{"compound": "baddeleyite (zirconium oxide)", "system": "Ge substituting for Zr paired with Al substituting for Zr, charge 0, spin 1/2, about C1 symmetry, nucleus: O with 4 Zr at 2.13 to 2.29 Å, 2.83 Å from the atom with the most spin", "method": "r2SCAN on HSE06 geometries", "remark": "a lower, rearranged state exists", "¹⁷O C_Q [MHz]": 0.64, "Voronoi spin population of the atom [electrons]": 0.015}
{"compound": "monoclinic hafnium dioxide", "space_group": "P21/c", "system": "Sn substituting for Hf paired with C substituting for O, charge +1, spin 1/2, on the O site with 3 Hf at a mean 2.08 Å, about C1 symmetry, nucleus: O with 1 C at 1.41 Å and 2 Hf at 2.13 to 2.22 Å, 1.41 Å from the atom with the most spin", "method": "PBEsol on HSE06 geometries", "remark": "this charge is never the stable one; the sign means little, as η is near 1", "¹⁷O C_Q [MHz]": -7.36}
{"compound": "sapphire (aluminium oxide)", "system": "Zn substituting for Al paired with Ge substituting for Al, charge -1, spin 1/2, about C3 symmetry, nucleus: O with 2 Al at 1.83 Å, 1 Ge at 1.99 Å and 1 Zn at 2.22 Å, 1.99 Å from the atom with the most spin, mean of 3 alike", "method": "r2SCAN on HSE06 geometries", "remark": "this charge is never the stable one", "¹⁷O C_Q [MHz]": 3.03, "Voronoi spin population of the atom [electrons]": 0.057}
{"compound": "zircon-type hafnium orthosilicate", "system": "O vacancy paired with Al substituting for Si, charge 0, spin 1/2, about Cs symmetry, nucleus: O with 1 Al at 1.72 Å and 2 Hf at 2.11 to 2.13 Å, 1.72 Å from the atom with the most spin", "method": "PBEsol on HSE06 geometries", "remark": "the sign means little, as η is near 1", "¹⁷O C_Q [MHz]": -2.31}
{"compound": "beta-gallia", "system": "Li substituting for Ga paired with F substituting for O, charge 0, spin 1/2, on the Ga site with 4 O at a mean 1.84 Å and the O site with 3 Ga at a mean 1.91 Å, about C1 symmetry, nucleus: O with 3 Ga at 1.85 to 1.99 Å, 2.54 Å from the atom with the most spin", "method": "r2SCAN on HSE06 geometries", "¹⁷O C_Q [MHz]": 2.90, "Voronoi spin population of the atom [electrons]": 0.152}
{"compound": "HfZrO4", "space_group": "Pc", "system": "La on Hf's site next to W on Hf's site, polar orthorhombic phase, Hf and Zr in alternate (001) planes, charge -2, spin 3/2, about C1 symmetry, nucleus: O with 1 Hf at 2.01 Å and 2 Zr at 2.02 to 2.15 Å, 2.91 Å from the atom with the most spin", "method": "r2SCAN on HSE06 geometries", "¹⁷O C_Q [MHz]": -0.97, "Voronoi spin population of the atom [electrons]": 0.027}